{"formula": "PtO2F", "sg": "C2221", "xc": "DFT-PBEsol", "shear modulus (Hill average) [GPa]": 12.74, "Young's modulus (Hill average) [GPa]": 31.10, "Poisson's ratio (Hill average)": 0.221, "longitudinal speed of sound in a polycrystal [km/s]": 2.178, "transverse speed of sound in a polycrystal [km/s]": 1.304, "elastic Debye temperature [K]": 179.8}
{"formula": "Mg2Y2Cu2As3P", "sg": "Cm", "xc": "MACE-MPA-0 (machine-learned potential)", "shear modulus (Hill average) [GPa]": 35.44, "Young's modulus (Hill average) [GPa]": 89.27, "highest zone-centre vibration of the computed cell [cm⁻¹]": 315.1, "energy of mixing from MgYCuP2 and MgYCuAs2 in the P3m1 structure [meV/atom]": 6.885, "Poisson's ratio (Hill average)": 0.259, "longitudinal speed of sound in a polycrystal [km/s]": 4.696}
{"formula": "PdCuMg2", "sg": "P4/mmm", "xc": "DFT-PBEsol", "shear modulus (Hill average) [GPa]": 34.07, "Young's modulus (Hill average) [GPa]": 90.84, "elastic constant C11 [GPa]": 162.8, "elastic constant C12 [GPa]": 26.78, "elastic constant C13 [GPa]": 80.40, "elastic constant C33 [GPa]": 115.1}
{"formula": "InPOTeSe2", "sg": "P1", "xc": "SevenNet-l3i5 (machine-learned potential)", "shear modulus (Hill average) [GPa]": 7.79, "Young's modulus (Hill average) [GPa]": 19.49, "Poisson's ratio (Hill average)": 0.252, "longitudinal speed of sound in a polycrystal [km/s]": 2.369, "transverse speed of sound in a polycrystal [km/s]": 1.365, "elastic Debye temperature [K]": 145.8}
{"formula": "ordered Ba0.8Ca0.2Se", "sg": "I4/mmm", "xc": "PET-OMat-S+D3(BJ) (machine-learned potential)", "shear modulus (Hill average) [GPa]": 23.03, "Young's modulus (Hill average) [GPa]": 57.94, "elastic constant C11 [GPa]": 68.79, "elastic constant C12 [GPa]": 38.15, "elastic constant C13 [GPa]": 12.59, "elastic constant C33 [GPa]": 94.59}
{"formula": "NaBeN", "sg": "Cmce", "xc": "DFT-PBEsol", "shear modulus (Hill average) [GPa]": 38.04, "Young's modulus (Hill average) [GPa]": 98.10, "Poisson's ratio (Hill average)": 0.290, "longitudinal speed of sound in a polycrystal [km/s]": 7.407, "transverse speed of sound in a polycrystal [km/s]": 4.030}
{"formula": "BaSrPdPtH8", "sg": "Cm", "xc": "MACE-MPA-0 (machine-learned potential)", "shear modulus (Hill average) [GPa]": 16.37, "Young's modulus (Hill average) [GPa]": 42.25, "highest zone-centre vibration of the computed cell [cm⁻¹]": 2100, "energy of mixing from Ba2PdPtH8 and Sr2PdPtH8 in the C2/m structure [meV/atom]": 4.626, "Poisson's ratio (Hill average)": 0.291, "longitudinal speed of sound in a polycrystal [km/s]": 3.213}
{"formula": "K3H2F", "sg": "P-3m1", "xc": "vdW-DF-cx", "shear modulus (Hill average) [GPa]": 13.42, "Young's modulus (Hill average) [GPa]": 32.37, "elastic constant C11 [GPa]": 35.83, "elastic constant C12 [GPa]": 8.65, "elastic constant C13 [GPa]": 10.76}